{"compound": "Al₃Cu₄PtRu₄", "space_group": "Cm", "method": "GGA-PBE", "density of states within about 0.4 eV of the Fermi level [states/eV per atom]": 0.814, "spin polarisation near the Fermi level [%]": -2.96, "largest spin moment on one atom [μB]": 0.274}
{"compound": "TaV", "space_group": "Cmmm", "method": "GGA-PBEsol", "lowest optical phonon at the zone centre (negative if imaginary) [cm⁻¹]": 135.3}
{"compound": "HgZnSe2", "space_group": "R3m", "system": "+2.4% biaxial strain in the (11-20) plane", "method": "Stillinger-Weber (force field)", "energy relative to the unstrained cell [meV/atom]": 8.561, "mean in-plane stress, positive in tension [GPa]": 2.245}
{"compound": "GaCu₃N", "space_group": "Pm3̄m", "method": "AM05", "lowest optical phonon at the zone centre (negative if imaginary) [cm⁻¹]": -33.88}
{"compound": "WPO5", "space_group": "Pnma", "system": "+1% biaxial strain in the (001) plane", "method": "GGA-PBEsol", "longest distance from W to its first shell of neighbours [Å]": 2.014, "strain normal to the (001) plane [%]": -1.180}
{"compound": "CaZn3Te4", "space_group": "Amm2", "method": "HSE06@PBE", "calculated band gap [eV]": 1.81}
{"compound": "MoCrTi₄N₆", "space_group": "C2/m", "method": "GGA-PBEsol", "calculated band gap [eV]": 0.00}
{"compound": "AlGa₅As₆", "space_group": "Cm", "system": "-1% isotropic strain within the (001) plane", "method": "GGA-PBE", "volume [Å³/atom]": 23.6}
{"compound": "BiFeSrBaO₆", "space_group": "F4̄3m", "system": "under 8 GPa pressure", "method": "GGA-PBE", "remark": "not the ground state; doubtful", "density of states within about 0.2 eV of the Fermi level [states/eV per atom]": 0.163, "spin polarisation near the Fermi level [%]": -80.88}
{"compound": "WHfO₄", "space_group": "Pc", "system": "strained +2.4% in shear between [001] and [010]", "method": "GGA-PBEsol", "mean distance to the nearest neighbour [Å]": 2.037, "shortest distance from Hf to its first shell of neighbours [Å]": 2.031, "longest distance from Hf to its first shell of neighbours [Å]": 2.185}
{"compound": "NbZr₂HfO₈", "space_group": "Cm", "method": "SevenNet-0 (machine-learned potential)", "volume [Å³/atom]": 14.4}
{"compound": "NbTa₂MnO₈", "space_group": "Imm2", "method": "GGA-PBEsol", "remark": "not the ground state", "density [g/cm³]": 7.645, "mean distance to the nearest neighbour [Å]": 1.985, "lattice constant a [Å]": 6.705, "lattice constant b [Å]": 6.717, "lattice constant c [Å]": 6.151, "mean distance from the Mn site to its 6 nearest neighbours [Å]": 2.093}
{"compound": "Nb₂AsP", "space_group": "Imm2", "method": "GGA-PBE", "longest distance from P to its first shell of neighbours [Å]": 2.572}
{"compound": "SnHfZn₂O₆", "space_group": "R3", "method": "optB86b-vdW", "calculated smallest direct gap [eV]": 2.536}
{"compound": "Ir2PtCuAl4", "space_group": "Pm", "system": "+1% uniaxial strain along [100]", "method": "GGA-PBE", "density of states within about 0.2 eV of the Fermi level [states/eV per atom]": 0.454, "energy relative to the unstrained cell [meV/atom]": 0.601, "uniaxial stress, positive in tension [GPa]": 1.357}
{"compound": "Ni₄Sc₅Ge₂Si₄", "space_group": "Immm", "method": "GGA-PBE", "net moment [μB/atom]": 0.00}